Calculated properties

Crystal	Symmetry	Case	Theory	Remark	Result
amorphous In-Ga oxide (In:Ga = 1:1)	-	In atom (bonded to 6 O at 2.09 to 2.51 Å), defect-free, quenched sample 8	LAK on r2SCAN geometries	such values missed their lab check, which had only other elements; a learned potential made the glass; the sign means little, as η is near 1	¹¹⁵In NQCC (C_Q) 188 MHz
solid Y(thd)3(C7H10N2) (C7H10N2 has SMILES CN(C)c1ccncc1)	-	molecular crystal, space group P21, 2 formula units per primitive cell, hypothetical structure by analogy with the terbium compound	PBE0-D4//rev-vdW-DF2	the same calculation in rev-vdW-DF2 missed its lab check on differences between like compounds	magnitude of the static lattice energy (vibrations neglected) 173.9 kJ/mol; estimated sublimation enthalpy ΔH_sub at 298 K (static ΔE_sub − 2RT) 169.0 kJ/mol; D4 term of the sublimation energy excluding zero-point and thermal effects 222.7 kJ/mol
Al–CH3 bond cleavage in Al(acac)(CH3)2* giving Al(acac)(CH3)* + CH3* on Mo(111)	-	acac: acetylacetonate	harmonic transition-state theory on RPBE//rev-vdW-DF2	-	200 °C forward rate constant, log10(k/s⁻¹) 8.0; 300 °C forward rate constant, log10(k/s⁻¹) 9.0; 400 °C forward rate constant, log10(k/s⁻¹) 9.7; log10 of the reaction probability per incident gas molecule at 300 °C -1.0
amorphous Ga2O3	-	O atom (bonded to 3 Ga; 3.54 Å from the defect) at an O vacancy holding one H (charge -1; as H on metal; the missing O was bonded to 3 Ga; nearest metals Ga at 1.9 Å, Ga at 2.0 Å, Ga at 2.2 Å, Ga at 3.0 Å and Ga at 3.2 Å)	r2SCAN	not checked against measurements; a learned potential made the glass; metals trap two of the electrons; without the cell's charged background, about 0.2 eV higher per unit of positive charge; with the core hole its sign may differ	initial-state ΔBE(O 1s) vs. the O mean in the defect-free film -0.46 eV; initial-state O 1s core-level binding energy shift relative to the same atom in the defect-free structure -0.06 eV
polar orthorhombic (Pca21) HfO2 with Mg on 6.25% of the cation sites and Mo on 6.25% of the cation sites	-	stress-free, one quasi-random Hf28Mg2Mo2O64 cell, lowest unconstrained path found for polarization reversal in 32 formula units	r2SCAN	not checked against measurements; the saddle is unconfirmed	polarization reversal barrier 35.1 meV per formula unit
thermal ALD of copper on Cu(111) from Cu(hexafluoroacetylacetonate)(1,5-cyclooctadiene) with O3 as co-reactant	-	doses: 10 Pa for 2 s then 100 Pa for 10 s, with 5 s purges, cod: 1,5-cyclooctadiene, hfac: hexafluoroacetylacetonate	a mean-field microkinetic model on RPBE//rev-vdW-DF2 (worse than guessing on published processes)	this model missed its lab check; the growth of metal is probably false, as such processes give oxides; the precursor already loosens a ligand as it lands; the model has no sink for the precursor's carbon, so any that stays limits growth; saturation is unsure, as dense layers rebuild the surface; no growth of Cu, with solid Cu2O favoured; that may be false, as this functional puts deposition too far uphill	net Cu gain per ALD cycle at a substrate temperature of 300 °C 0.00 atoms/nm²
zircon-type hafnium silicate	-	nearest-neighbor La_{Hf}–H_{i} pair, charge -1, spin 1/2, about C1 symmetry, nucleus: H with 2 Si at 1.87 to 2.05 Å, 4 O at 1.91 to 2.14 Å and 1 La at 2.62 Å, part of the defect and with the most spin	DD-PBE0 on HSE06 geometries	this charge is never the stable one	¹H isotropic hyperfine coupling constant 1236 MHz; ¹H anisotropic hyperfine constant b (A∥ = a + 2b) 4.21 MHz; integrated spin magnetization in the atom's Voronoi volume 0.605 electrons
the reaction Ru(chd)(CO)3* → Ru(cyclo[CH2CHCHCHCHCH])(CO)3* + H* on Ru(10-15) precovered with 5.9 CO per nm²	-	1.69 nm² cell, chd: 1,3-cyclohexadiene	harmonic transition-state theory on rev-vdW-DF2	this method missed its lab check on clean surfaces' barriers; the barrier may be far too high, as the path may not begin at the reactant's lowest pose	200 °C forward rate constant, log10(k/s⁻¹) -1.9; 300 °C forward rate constant, log10(k/s⁻¹) 0.8; 400 °C forward rate constant, log10(k/s⁻¹) 2.7
Si(100)-(2×1) with the dangling bond of every dimer atom saturated by one H	-	C atom (in C12H30HfN3; bonded to 2 H, N and C; one of 6 alike) of the adsorbed product of the step Si-H* + Hf(NEt2)4 → Si-Hf(NEt2)3* + HNEt2, adsorbate coverage of 0.85 per nm²	HSE06 ΔSCF on r2SCAN+rVV10 geometries	not checked against measurements; the product may have lower forms	core-level C 1s binding-energy shift (relative to C bonded to 2 H, N and C in gaseous Hf(NEt2)4, a mean over 8 such atoms) 0.07 eV
bilayer of GaSe-type Ga2SeTe (Te-Ga-Ga-Se from the bottom) on SnSe2 sliding from AbC AccA to AbC BaaB stacking	-	stacking order: bottom → top, anions: uppercase, in-plane lattices: strained to match	rev-vdW-DF2	not checked against measurements; rough, as the gap is nearly or fully closed; sensitive to the choice of valence shells	interlayer binding energy (in AbC AccA stacking) 18.40 meV/Å²; ΔEs per unit cell, starting from AbC AccA stacking 28.61 meV per unit cell; ΔE_slide/A out of AbC AccA stacking 2.180 meV/Å²; energy barrier to sliding out of AbC BaaB stacking 11.87 meV per unit cell; peak interlayer shear stress out of AbC AccA stacking 418 MPa
second intermediate formed when F⁻ cleaves the Si-Si bond of Si(SiH3)(OH)2-SiH3 (cluster model of silicon) in water	-	2 further explicit waters, etchant at 1 mol/L, associative path; at this point: with the bond broken and a new group on the center	ωB97M-V/SMD//B3LYP-D4	-	q_IAO(central Si) 1.57 e; IAO charge on the leaving Si -0.24 e; Wiberg bond order (WBO) of the new silicon–fluorine bond 0.58
hydroxylated (110) face of rutile SnO2 with 4.7 terminal OH and 4.7 bridging OH per nm²	-	reaction OH* + H2O2 → OOH* + H2O (surface group's replacement), surface cell area 1.29 nm²	r2SCAN+rVV10	not checked against measurements; a lower path may exist; sensitive to the slab's thickness	activation barrier relative to the adsorbed state 1.09 eV; transition state energy with respect to the isolated reactants 0.43 eV; backward barrier from the adsorbed products 1.00 eV
gaseous RuCl3	-	name: ruthenium trichloride	binary-encounter-Bethe (BEB) theory on G0W0 levels//ωB97X-D3(BJ)	not checked against measurements	total ionisation cross section σ_ion for 10 eV electrons 0.00698 Å²; total ionisation cross section σ_ion for 12 eV electrons 0.341 Å²; total ionisation cross section σ_ion for 15 eV electrons 2.33 Å²; total ionisation cross section σ_ion for 20 eV electrons 6.15 Å²; total ionisation cross section σ_ion for 30 eV electrons 11.0 Å²; total ionisation cross section σ_ion for 50 eV electrons 14.7 Å²
GeSe2 in non-crystalline form	-	one CH4 molecule, static, min.-energy site, 1 cell, d(center–nearest atom) = 3.45 Å in pristine glass, min. contact d(H···Se) = 2.98 Å	r2SCAN+rVV10	a learned potential made the glass	13th highest guest harmonic frequency in the frozen-host approximation 110 cm^-1; 14th highest guest harmonic frequency in the frozen-host approximation 100 cm^-1; 15th highest guest harmonic frequency in the frozen-host approximation 80 cm^-1
amorphous In-Ga-Zn-O (In:Ga:Zn = 2:1:3)	-	O atom (bonded to 2 In, 1 Ga and 1 Zn at 1.84 to 2.29 Å), pristine structure from quench run 5	r2SCAN with semicore states	such values missed their lab check; a learned potential made the glass	oxygen-17 quadrupolar coupling C_Q -2.27 MHz
reaction Hf(MeCp)2(NH3)* → Hf(MeCp)(NH3)* + (MeCp)* on Hf/N-terminated HfN(100)	-	-	r2SCAN+rVV10//rev-vdW-DF2	this method puts whole depositions too far uphill	ΔEr (each adsorbed species calculated separately) -0.53 eV
W(110)/a-Al2O3/W(110) stack with 6.2 extra O atoms per nm²	-	W atom (bonded to 1 H at 1.76 Å and 10 W at 2.62 to 3.21 Å; bonded to the added H; in the electrode's outer plane) at H on O's site (1.5 Å into the amorphous Al2O3 from the electrode's outer plane) in a stack	LAK ΔSCF on r2SCAN geometries	atoms' shifts narrowly missed their lab check; one small model of the interface; the stack has a lower, rebuilt form; includes a wider rearrangement of the stack; atoms move off their sites	W 4f7/2 CEBE (zero at EF, scale calibrated to one measured line) 30.53 eV; ΔBE of W 4f (reference: mean line inside the electrode, defect absent) -0.66 eV
lone Mo adatom on the Ni-alloyed Ta(110) surface, with Ni in 25% of top-layer sites	-	-	transition-state theory on RPBE with PBEsol's prefactor	not checked against measurements; the added element's arrangement is assumed; the prefactor is assumed, and may be tenfold off	exchange rate per path with a surface atom at 25 °C 1.4e+07 s⁻¹; exchange rate per path with a surface atom at 100 °C 1.7e+08 s⁻¹; exchange rate per path with a surface atom at 250 °C 3.2e+09 s⁻¹; exchange rate per path with a surface atom at 400 °C 1.6e+10 s⁻¹
reaction Ru(Me-amd)2(CO)2* → Ru(CH3NC(CH3)NCH2)(Me-amd)(CO)2* + H* on Al-terminated RuAl(100) precovered with 2.5 CH3 per nm²	-	1.61 nm² cell, Me-amd: N,N'-dimethylacetamidinate	harmonic transition-state theory on RPBE//rev-vdW-DF2	the barrier may be far too high, as the path may not begin at the reactant's lowest pose; may be too fast, as any rise to the separated fragments isn't counted	200 °C forward rate constant, log10(k/s⁻¹) -2.5; 300 °C forward rate constant, log10(k/s⁻¹) 0.4; 400 °C forward rate constant, log10(k/s⁻¹) 2.4
GaAs (gallium arsenide)	-	Pt_{i} center, spin-polarized, total moment 1 μB at charge state +1 and 0 μB at charge state 0	DD-r2SCAN	such values missed their lab check	vertical emission energy for radiative capture of an electron by the defect in charge state +1 0.84 eV; vertical valence-band-to-defect transition energy, initial charge +1 0.51 eV
ligand redistribution HfI4(g) + SiCl4(g) → HfClI3(g) + SiCl3I(g)	-	-	r2SCAN-D4//ωB97X-D3(BJ)	not checked against measurements	ΔH_rxn at 298 K 3.4 kJ/mol
zinc-blende ZnS(110), with one H2S for each top Zn, a third of them split into SH and H	-	band of the S-H stretch of hydrogen-bonded SH2 bonded to Zn (the lower in wavenumber of 2 such; one mode per cell), 1.2 nm² cell	rev-vdW-DF2	-	average length of the stretching bonds 1.404 angstrom
(0001) surface of β-Si3N4 covered with 6.0 F/nm² and 6.0 NH/nm²	-	ligand transfer F* + HBr → Br* + HF, which hands Br to a top Si atom (originally bonded to 3 N and 1 F), surface unit cell of 1.50 nm²	r2SCAN+rVV10	-	qTS(Si) of the reacting atom (Bader) 3.06 e; qTS(F) of the reacting atom (Bader) -0.79 e; qTS(H) of the reacting atom (Bader) 0.64 e; qTS(Br) of the reacting atom (Bader) -0.58 e
Ir(CO)2 on Ir(100)	-	-	rev-vdW-DF2	-	shortest adsorbate-surface Ir-Ir bond length 2.66 angstrom; intra-adsorbate Ir–C bond length 1.89 angstrom; intra-adsorbate C–O bond length 1.15 angstrom
anatase TiO2 with 1 Lu for Ti and 1 Ta for Ti in 16 formula units	-	lowest arrangement found, stress-free, space group Pm, the ideal anatase cell's axes a ≤ b, single domain at 0 K and fixed strain	r2SCAN+rVV10 with PBEsol's Born charges and ε∞	this method missed its lab check; the cell is polar, so this may be a frozen ferroelectric's response	large-signal permittivity along b over ±1 MV/cm 69.7; field-induced polarization along b at 1 MV/cm 6.08 μC/cm2; stored energy density at 1 MV/cm along the b axis 2.89 J/cm³
Ge-O bond breaking by HF2⁻(aq) in GeO2 modeled as a Ge(OH)3-OGe(OH)3 cluster	-	6 additional explicit water molecules, 1 M etchant, associative mechanism	r2SCAN-D4/SMD//B3LYP-D4	this method missed its lab check	effective activation Gibbs energy at 25 °C (maximum rise above the lowest preceding minimum, reactants included) 13.7 kJ/mol; base-10 logarithm of the per-bond Eyring rate in s⁻¹ at 25 °C and an etchant concentration of 1 mol L⁻¹ 10.4
a 6-atom Nb cluster on bare MgO(100)	-	lowest heaped or upright form	r2SCAN+rVV10	-	smallest Nb-Nb separation within the cluster 2.21 angstrom; min. distance to a surface oxygen atom 2.16 angstrom; net Bader charge of the cluster -0.05 e; net Hirshfeld spin moment of the cluster 1.6 μ_B; cluster adhesion energy referenced to the unrelaxed gas-phase cluster in its supported shape (positive means bound) 4.75 eV
amorphous In-Ga-Zn-O (In:Ga:Zn = 2:3:1)	-	In atom (bonded to 5 O; 2.59 Å from the defect) at interstitial H (charge -1; as a hydroxyl; nearest metals In at 2.6 Å, Ga at 2.6 Å, In at 2.7 Å, Ga at 2.8 Å and In at 2.8 Å)	LAK on r2SCAN geometries	such values missed their lab check, which had only other elements; a learned potential made the glass; metals trap two of the electrons, and in HSE06 such forms are almost never as stable as charge +1; includes a lasting rearrangement of the glass	¹¹⁵In NQCC (C_Q) 378 MHz
amorphous Ga-Zn mixed oxide with a molar Ga-to-Zn ratio of 2:1	-	Ga atom (bonded to 4 O; 3.39 Å from the defect) at an O vacancy holding two H (charge +2; as one H on metal and a hydroxyl; the missing O was bonded to 2 Ga and 1 Zn; nearest metals Ga at 1.8 Å, Ga at 1.9 Å, Zn at 3.2 Å, Ga at 3.4 Å and Ga at 3.5 Å)	HSE06 on r2SCAN geometries	such values missed their lab check; a learned potential made the glass	⁷¹Ga quadrupole coupling C_Q (eQV_zz/h) 30.1 MHz
NiAl (nickel monoaluminide)	Pm-3m	Be_{Ni} center	RPBE on r2SCAN geometries	not checked against measurements	solution energy of Be relative to bulk Be and bulk Ni 1.34 eV
rutile titanium dioxide	-	nearest-neighbor Al_{Ti}–F_{O} pair, charge +1, spin 1/2, about C1 symmetry, nucleus: O with 3 Ti at 1.90 to 2.01 Å, 2.79 Å from the atom with the most spin, mean of 2 alike	PBEsol on HSE06 geometries	-	isotropic hyperfine interaction with the oxygen-17 nucleus -3.06 MHz; anisotropic ¹⁷O hyperfine coupling constant b (A∥ = a + 2b) -4.97 MHz; eQV_zz/h at the ¹⁷O nucleus 0.87 MHz; integrated spin magnetization in the atom's Voronoi volume 0.031 electrons
amorphous In-Ga mixed oxide with a molar In-to-Ga ratio of 3:1	-	In atom (bonded to 6 O at 2.07 to 2.39 Å), pristine structure from quench run 8	LAK on r2SCAN geometries	such values missed their lab check, which had only other elements; a learned potential made the glass	¹¹⁵In NQCC (C_Q) 279 MHz